Relaxed structures from a DFT study of interstitial Cu at the Te core of the 30° Shockley partial in CdTe (F-43m)

They can include metastable forms and reference structures, such as a clean host or a free molecule. Learned potentials proposed many of the starting structures, and made any amorphous part.

The defect in the dipole's cell (Cd288CuTe288, charge +3), relaxed in r2SCAN:
577
Lattice="24.8616 -22.7179 1.0841 23.4425 22.7179 -1.3517 0 0 18.5481" pbc="T T T"
Cd 33.167 11.847 -0.655
Cd 17.096 11.767 -0.56
Te 17.13 14.621 -0.554
Te 27.873 7.081 -0.456
Cd 22.492 8.004 -0.455
Cd 30.531 8.05 -0.527
Te 22.476 10.842 -0.492
Te 30.508 10.879 -0.546
Cd 25.153 11.797 -0.489
Te 25.178 14.637 -0.46
Cd 19.823 15.553 -0.472
Cd 27.849 15.604 -0.499
Cd 27.947 4.251 -0.361
Te 19.89 18.401 -0.387
Te 27.915 18.442 -0.41
Cd 22.582 19.365 -0.367
Te 22.841 -0.485 -0.076
Te 30.881 -0.502 -0.136
Cd 25.508 0.465 -0.12
Cd 33.494 0.52 -0.134
Te 15.018 -0.644 0.011
Cd 17.599 0.492 -0.022
Cd 23.04 -3.316 0.099
Cd 31.113 -3.338 0.104
Te 20.367 -4.257 0.212
Te 36.63 -4.205 0.199
Cd 20.439 -7.097 0.278
Cd 36.607 -7.086 0.31
Te 17.763 -8.024 0.455
Cd 15.061 -3.429 0.452
Cd 12.398 -7.142 0.624
Cd 39.34 -3.384 0.607
Te 9.722 -8.044 0.75
Te 12.397 -4.311 0.73
Cd 7.139 -3.296 0.87
Te 39.6 -0.508 0.915
Te 47.604 -0.509 0.857
Cd 12.585 0.544 0.888
Cd 44.953 0.458 0.919
Te 7.317 -0.457 1.026
Cd 4.648 0.495 1.095
Te 4.867 3.328 1.307
Cd 7.557 4.28 1.309
Cd 39.951 4.369 1.327
Te 12.994 3.308 1.385
Te 7.643 7.119 1.411
Te 39.925 7.173 1.416
Cd 10.332 8.047 1.479
Cd 37.24 0.756 1.566
Te 37.249 3.512 1.637
Cd 34.533 8.124 1.632
Cd 13.069 11.808 1.619
Cd 15.734 4.132 1.702
Te 15.737 6.992 1.709
Te 34.531 10.941 1.654
Te 31.894 7.116 1.787
Cd 18.422 7.961 1.809
Te 18.435 10.811 1.765
Te 26.496 10.857 1.829
Cd 21.119 11.763 1.825
Cd 29.164 11.823 1.777
Te 21.156 14.61 1.846
Te 29.182 14.66 1.814
Te 21.237 3.277 1.924
Cd 31.934 4.294 1.866
Te 23.842 7.062 1.871
Cd 26.515 8.021 1.86
Cd 23.836 15.57 1.861
Te 23.904 18.412 1.946
Cd 26.58 19.39 1.914
Te 29.305 3.295 1.961
Cd 23.92 4.228 1.965
Te 26.891 -0.497 2.184
Te 34.873 -0.499 2.196
Cd 21.471 0.458 2.231
Cd 29.539 0.473 2.168
Cd 24.396 -18.454 2.439
Te 24.408 -4.272 2.403
Te 32.503 -4.253 2.434
Cd 27.078 -3.329 2.379
Te 18.79 -0.491 2.384
Te 21.717 -19.433 2.518
Te 24.471 -15.62 2.531
Cd 27.149 -14.659 2.487
Te 27.18 -11.819 2.523
Cd 29.86 -10.876 2.519
Te 29.858 -8.03 2.489
Cd 24.478 -7.109 2.499
Cd 32.541 -7.11 2.531
Cd 35.196 -3.366 2.48
Cd 19.033 -3.323 2.531
Cd 19.177 -14.651 2.632
Te 35.237 -11.822 2.584
Cd 21.838 -10.884 2.585
Te 21.805 -8.052 2.572
Te 37.952 -8.045 2.645
Te 19.162 -11.83 2.686
Cd 40.651 -7.153 2.845
Cd 16.411 -7.07 2.779
Te 16.353 -4.221 2.843
Cd 13.774 -10.871 2.865
Te 13.754 -8.041 2.936
Te 40.707 -4.29 2.924
Cd 43.421 -3.372 3.016
Cd 8.404 -7.086 3.08
Cd 11.134 -3.321 3.077
Te 8.458 -4.249 3.181
Te 43.604 -0.525 3.228
Cd 40.991 0.507 3.239
Te 11.377 -0.474 3.251
Cd 8.689 0.502 3.333
Te 3.287 -0.485 3.384
Cd 0.628 0.474 3.448
Te 8.914 3.328 3.628
Te 41.184 3.312 3.629
Cd 11.61 4.266 3.69
Cd 38.584 8.099 3.748
Te 11.679 7.101 3.809
Te 35.895 7.21 3.94
Cd 35.854 4.412 3.969
Cd 14.386 7.979 4.007
Te 14.407 10.836 3.95
Cd 33.168 11.845 3.98
Te 17.13 3.191 4.109
Te 19.785 7.022 4.138
Cd 30.534 8.05 4.107
Te 22.466 10.824 4.145
Te 30.508 10.879 4.089
Cd 17.095 11.769 4.076
Cd 25.142 11.787 4.148
Te 17.129 14.622 4.083
Cd 27.84 15.598 4.137
Te 33.282 3.321 4.192
Cd 19.835 4.181 4.218
Te 27.875 7.084 4.178
Cd 22.471 7.982 4.182
Te 25.17 14.628 4.176
Cd 19.822 15.553 4.164
Te 19.888 18.401 4.25
Te 27.9 18.437 4.225
Te 25.298 3.29 4.288
Cd 27.956 4.255 4.271
Cd 22.579 19.365 4.27
Te 22.91 -0.505 4.498
Te 30.881 -0.502 4.504
Cd 25.563 0.469 4.488
Cd 33.494 0.517 4.505
Cd 28.39 -18.439 4.712
Te 28.437 -4.264 4.708
Cd 23.076 -3.335 4.722
Cd 31.115 -3.339 4.74
Te 25.709 -19.413 4.753
Cd 20.429 -18.453 4.845
Te 28.48 -15.601 4.802
Cd 31.162 -14.647 4.809
Te 31.209 -11.804 4.841
Cd 25.839 -10.883 4.843
Te 25.821 -8.043 4.82
Cd 28.498 -7.107 4.804
Te 20.416 -4.305 4.805
Te 36.629 -4.204 4.835
Cd 17.614 0.486 4.801
Te 20.473 -15.625 4.944
Cd 23.151 -14.667 4.856
Te 23.162 -11.831 4.901
Cd 33.897 -10.873 4.899
Te 33.916 -8.016 4.86
Cd 20.469 -7.141 4.901
Cd 36.605 -7.085 4.948
Cd 17.814 -10.927 5.009
Te 17.802 -8.1 5.02
Te 15.119 -11.8 5.172
Cd 39.339 -3.384 5.244
Cd 12.403 -7.155 5.271
Cd 15.068 -3.505 5.279
Te 9.723 -8.046 5.391
Te 12.387 -4.318 5.399
Cd 7.12 -3.295 5.506
Te 47.601 -0.509 5.492
Te 7.275 -0.454 5.608
Te 39.601 -0.508 5.552
Cd 44.95 0.456 5.557
Cd 4.609 0.502 5.697
Cd 12.43 0.558 5.674
Te 4.861 3.33 5.944
Cd 7.551 4.286 5.943
Te 12.978 3.313 6.03
Cd 39.953 4.367 5.964
Te 7.638 7.123 6.044
Te 15.035 -0.664 6.055
Te 39.926 7.171 6.053
Cd 10.332 8.041 6.129
Cd 37.242 0.757 6.204
Te 37.25 3.512 6.275
Te 15.729 6.994 6.344
Cd 34.528 8.111 6.27
Te 34.519 10.927 6.291
Cd 13.066 11.806 6.258
Cd 15.731 4.14 6.378
Te 31.888 7.112 6.424
Cd 18.418 7.959 6.445
Te 18.433 10.809 6.399
Cd 29.163 11.816 6.414
Te 21.267 3.286 6.55
Cd 31.933 4.29 6.504
Te 23.849 7.075 6.505
Cd 26.524 8.024 6.495
Te 26.494 10.858 6.466
Cd 21.118 11.761 6.46
Te 21.154 14.608 6.482
Te 29.168 14.65 6.451
Cd 23.834 15.57 6.498
Te 29.303 3.293 6.598
Cd 23.944 4.246 6.593
Te 23.901 18.413 6.583
Cd 26.576 19.396 6.552
Te 26.883 -0.492 6.83
Te 34.875 -0.498 6.835
Cd 21.702 0.496 6.835
Cd 29.534 0.471 6.809
Te 24.413 -4.271 7.048
Cd 27.082 -3.324 7.018
Te 19.082 -0.567 6.953
Cd 24.392 -18.453 7.077
Cd 27.146 -14.657 7.124
Te 29.857 -8.029 7.128
Cd 24.48 -7.109 7.14
Te 32.502 -4.251 7.073
Cd 35.196 -3.365 7.119
Te 21.715 -19.435 7.156
Te 24.468 -15.619 7.169
Te 27.178 -11.817 7.161
Te 35.236 -11.827 7.225
Cd 21.833 -10.889 7.226
Cd 29.858 -10.874 7.158
Te 21.807 -8.055 7.221
Cd 32.54 -7.107 7.169
Cd 19.136 -3.407 7.153
Cd 19.178 -14.648 7.273
Te 19.155 -11.827 7.332
Te 37.95 -8.046 7.282
Cd 16.471 -7.338 7.388
Te 16.542 -4.51 7.421
Cd 13.76 -10.899 7.506
Cd 40.649 -7.154 7.482
Te 13.75 -8.072 7.578
Te 40.705 -4.291 7.561
Cd 8.389 -7.109 7.72
Cd 11.074 -3.35 7.734
Cd 43.419 -3.373 7.654
Te 8.41 -4.275 7.818
Te 11.067 -0.498 7.889
Te 43.602 -0.525 7.866
Cd 40.99 0.506 7.877
Te 3.292 -0.479 8.017
Cd 8.444 0.557 7.984
Cd 0.63 0.472 8.083
Te 41.183 3.31 8.267
Te 8.891 3.35 8.274
Cd 11.617 4.244 8.357
Cd 38.585 8.094 8.387
Te 11.676 7.082 8.457
Cd 35.855 4.41 8.608
Te 35.896 7.208 8.579
Te 14.405 10.829 8.587
Cd 33.174 11.856 8.621
Te 17.209 3.234 8.717
Cd 14.382 7.971 8.65
Cd 30.538 8.056 8.746
Te 30.515 10.885 8.727
Cd 17.093 11.764 8.712
Te 17.128 14.619 8.718
Te 33.282 3.321 8.83
Te 19.805 7.054 8.771
Te 27.879 7.088 8.816
Cd 22.49 8.001 8.822
Te 22.472 10.839 8.783
Cd 25.149 11.793 8.787
Te 25.168 14.632 8.815
Cd 19.82 15.551 8.8
Cd 27.838 15.597 8.778
Te 15.095 -0.684 8.862
Te 25.302 3.296 8.925
Cd 19.895 4.222 8.853
Cd 27.96 4.259 8.909
Te 19.886 18.4 8.886
Te 27.888 18.435 8.865
Cd 22.576 19.366 8.907
Te 30.881 -0.501 9.144
Cd 33.495 0.517 9.143
Te 22.928 -0.495 9.192
Cd 17.727 0.481 9.185
Cd 25.579 0.477 9.155
Cd 28.383 -18.435 9.349
Te 28.437 -4.261 9.348
Te 25.704 -19.413 9.39
Te 28.477 -15.598 9.44
Cd 31.159 -14.648 9.447
Cd 28.498 -7.104 9.443
Cd 23.096 -3.327 9.373
Cd 31.114 -3.337 9.38
Cd 20.427 -18.454 9.483
Cd 23.15 -14.666 9.496
Te 23.161 -11.831 9.543
Te 31.207 -11.803 9.479
Cd 25.837 -10.882 9.482
Cd 33.894 -10.871 9.537
Te 25.821 -8.041 9.462
Te 33.914 -8.015 9.498
Te 20.439 -4.3 9.492
Te 36.628 -4.203 9.474
Te 20.473 -15.626 9.584
Cd 20.474 -7.136 9.551
Cd 36.604 -7.084 9.585
Cd 15.123 -3.517 9.634
Cd 17.824 -10.946 9.682
Te 17.82 -8.122 9.724
Te 15.123 -11.806 9.811
Cd 12.415 -7.119 9.911
Cd 39.339 -3.384 9.882
Te 9.739 -8.034 10.024
Te 12.431 -4.28 10.013
Te 47.601 -0.508 10.129
Cd 12.486 0.52 10.1
Cd 7.109 -3.306 10.154
Te 39.602 -0.508 10.192
Cd 44.95 0.458 10.194
Te 7.212 -0.466 10.299
Cd 4.562 0.508 10.366
Te 13.052 3.245 10.646
Te 4.849 3.334 10.582
Cd 7.538 4.294 10.594
Cd 39.951 4.365 10.603
Te 7.634 7.13 10.685
Te 39.926 7.168 10.693
Cd 37.241 0.754 10.845
Cd 10.331 8.041 10.771
Te 37.249 3.51 10.914
Cd 34.533 8.122 10.907
Te 34.531 10.939 10.928
Cd 13.067 11.806 10.894
Cd 15.799 4.121 11.006
Te 15.739 6.982 10.975
Te 18.434 10.812 11.036
Cd 31.935 4.295 11.142
Te 23.854 7.072 11.143
Te 31.894 7.117 11.062
Cd 18.421 7.961 11.081
Cd 26.526 8.027 11.133
Te 26.501 10.862 11.103
Cd 21.117 11.764 11.099
Cd 29.169 11.825 11.05
Te 21.152 14.61 11.12
Te 29.183 14.661 11.086
Cd 23.832 15.57 11.137
Te 21.265 3.288 11.193
Te 29.306 3.298 11.236
Cd 23.943 4.238 11.233
Te 23.895 18.412 11.221
Cd 26.57 19.39 11.194
Te 26.898 -0.492 11.485
Te 34.872 -0.498 11.475
Cd 21.543 0.472 11.465
Cd 29.546 0.477 11.455
Te 18.885 -0.506 11.559
Cd 24.389 -18.451 11.715
Te 24.417 -4.269 11.703
Te 32.5 -4.25 11.713
Cd 27.086 -3.325 11.664
Te 21.712 -19.431 11.796
Te 24.467 -15.616 11.81
Cd 27.145 -14.655 11.763
Te 27.175 -11.815 11.801
Cd 29.856 -10.873 11.795
Te 29.855 -8.027 11.768
Cd 24.482 -7.106 11.784
Cd 32.538 -7.106 11.808
Cd 35.194 -3.365 11.757
Cd 19.056 -3.345 11.772
Cd 19.182 -14.662 11.92
Te 35.237 -11.827 11.861
Cd 21.839 -10.884 11.871
Te 21.811 -8.052 11.873
Te 37.952 -8.046 11.918
Te 19.168 -11.842 11.993
Cd 16.442 -7.145 12.006
Te 16.409 -4.314 12.01
Cd 13.772 -10.873 12.138
Cd 40.651 -7.154 12.119
Te 13.762 -8.046 12.21
Te 40.707 -4.291 12.198
Cd 43.421 -3.373 12.292
Cd 8.405 -7.088 12.352
Te 8.457 -4.253 12.444
Cd 11.122 -3.284 12.361
Te 43.607 -0.525 12.505
Te 11.242 -0.443 12.471
Cd 40.995 0.507 12.517
Cd 8.585 0.523 12.579
Te 3.265 -0.485 12.678
Cd 0.609 0.473 12.731
Te 8.912 3.337 12.894
Te 41.185 3.312 12.907
Cd 11.641 4.206 12.957
Cd 38.586 8.105 13.022
Te 11.689 7.057 13.075
Cd 35.854 4.415 13.244
Te 35.897 7.213 13.216
Te 14.407 10.826 13.221
Cd 14.388 7.967 13.279
Cd 17.093 11.766 13.349
Cd 33.172 11.854 13.255
Te 17.211 3.252 13.378
Te 19.809 7.062 13.409
Cd 30.537 8.054 13.383
Te 22.476 10.844 13.419
Te 30.514 10.884 13.364
Cd 25.154 11.798 13.423
Te 17.128 14.62 13.356
Te 25.175 14.636 13.45
Cd 19.821 15.553 13.44
Cd 27.846 15.602 13.411
Te 33.281 3.323 13.469
Cd 19.893 4.229 13.495
Cd 27.956 4.256 13.547
Te 27.879 7.086 13.453
Cd 22.494 8.006 13.456
Te 19.888 18.401 13.526
Te 27.906 18.44 13.497
Te 25.298 3.294 13.566
Cd 22.58 19.365 13.55
Te 15 -0.635 13.664
Te 22.875 -0.49 13.796
Te 30.88 -0.499 13.791
Cd 25.534 0.47 13.778
Cd 33.494 0.519 13.785
Cd 17.585 0.477 13.908
Te 25.701 -19.413 14.027
Cd 28.379 -18.435 13.99
Te 28.436 -4.261 13.995
Cd 23.053 -3.32 14.003
Cd 31.113 -3.336 14.02
Cd 20.429 -18.451 14.128
Te 28.477 -15.598 14.077
Cd 23.151 -14.662 14.138
Cd 31.158 -14.643 14.088
Te 31.209 -11.8 14.115
Cd 25.838 -10.879 14.125
Te 25.819 -8.039 14.108
Te 33.917 -8.015 14.133
Cd 28.497 -7.104 14.085
Te 20.386 -4.27 14.102
Te 36.63 -4.204 14.109
Te 20.474 -15.623 14.236
Te 23.161 -11.827 14.189
Cd 33.897 -10.87 14.172
Cd 20.454 -7.107 14.183
Cd 36.607 -7.085 14.222
Cd 17.81 -10.895 14.302
Te 17.789 -8.067 14.318
Te 15.122 -11.794 14.445
Cd 15.081 -3.381 14.383
Cd 12.409 -7.122 14.54
Cd 39.34 -3.385 14.518
Te 9.733 -8.037 14.66
Te 12.414 -4.291 14.651
Cd 7.129 -3.297 14.773
Te 39.602 -0.508 14.826
Te 47.604 -0.511 14.783
Cd 44.952 0.452 14.838
Te 7.265 -0.457 14.892
Cd 12.596 0.498 14.856
Cd 4.606 0.503 14.985
Te 4.863 3.332 15.212
Cd 7.554 4.287 15.213
Cd 39.955 4.375 15.239
Te 13.017 3.284 15.3
Te 7.643 7.125 15.315
Te 39.927 7.18 15.329
Cd 10.341 8.032 15.385
Cd 37.245 0.762 15.479
Te 37.252 3.517 15.549
Cd 34.529 8.119 15.544
Cd 13.07 11.802 15.529
Cd 15.753 4.141 15.632
Te 15.739 7.001 15.615
Te 34.525 10.936 15.565
Te 31.89 7.114 15.7
Cd 18.424 7.969 15.717
Te 18.437 10.819 15.674
Te 26.5 10.861 15.74
Cd 21.122 11.768 15.735
Cd 29.169 11.824 15.687
Te 29.18 14.658 15.723
Te 21.266 3.291 15.834
Cd 31.929 4.291 15.779
Te 23.854 7.076 15.78
Cd 26.526 8.027 15.77
Te 21.159 14.615 15.757
Cd 23.84 15.575 15.773
Cd 26.591 19.397 15.828
Te 29.298 3.294 15.876
Cd 23.94 4.243 15.873
Te 23.913 18.417 15.859
Cu 14.865 -0.681 16.107
Te 26.858 -0.49 16.118
Te 34.88 -0.497 16.111
Cd 21.567 0.476 16.112
Cd 29.513 0.471 16.089
Te 18.915 -0.499 16.214
Te 24.387 -4.258 16.333
Te 32.506 -4.251 16.348
Cd 27.062 -3.322 16.298
Te 21.717 -19.438 16.433
Cd 24.393 -18.455 16.356
Te 24.472 -15.621 16.446
Cd 27.149 -14.659 16.403
Te 27.182 -11.82 16.437
Cd 29.861 -10.876 16.435
Te 29.861 -8.031 16.403
Cd 24.465 -7.097 16.42
Cd 32.543 -7.107 16.443
Cd 35.199 -3.364 16.393
Cd 19.049 -3.334 16.42
Te 35.24 -11.834 16.491
Cd 21.825 -10.866 16.506
Te 21.788 -8.031 16.506
Cd 19.173 -14.62 16.556
Te 19.145 -11.796 16.627
Te 37.952 -8.049 16.555
Cd 16.445 -7.175 16.648
Te 16.418 -4.347 16.667
Cd 13.764 -10.876 16.773
Te 13.756 -8.052 16.843
Cd 40.65 -7.156 16.757
Te 40.706 -4.292 16.835
Cd 43.419 -3.374 16.93
Cd 8.4 -7.09 16.986
Cd 11.108 -3.3 16.983
Te 8.442 -4.257 17.081
Te 11.196 -0.457 17.128
Te 43.6 -0.527 17.144
Cd 8.55 0.527 17.219
Cd 40.99 0.509 17.151
Te 3.316 -0.48 17.316
Cd 0.65 0.468 17.369
Te 8.902 3.34 17.532
Te 41.184 3.313 17.541
Cd 11.617 4.247 17.591
Te 11.682 7.088 17.716
Cd 38.588 8.111 17.66
Cd 35.855 4.418 17.88
Te 35.899 7.216 17.852
Cd 14.388 7.972 17.92
Te 14.408 10.831 17.862
Te 17.196 3.258 18.001
Te 19.806 7.063 18.046
Te 33.283 3.324 18.103
Cd 19.879 4.23 18.126
Te 25.287 3.29 18.207
Cd 28.394 -18.442 18.624
Te 28.436 -4.264 18.617
Te 25.714 -19.416 18.664
Te 28.485 -15.604 18.715
Cd 31.168 -14.653 18.723
Te 25.822 -8.042 18.729
Cd 28.498 -7.106 18.715
Cd 20.428 -18.452 18.757
Cd 23.152 -14.664 18.768
Te 23.163 -11.829 18.809
Te 31.212 -11.808 18.753
Cd 25.84 -10.882 18.754
Cd 33.899 -10.875 18.803
Te 33.918 -8.018 18.769
Te 20.475 -15.624 18.853
Cd 17.8 -10.856 18.955
Te 15.122 -11.787 19.082
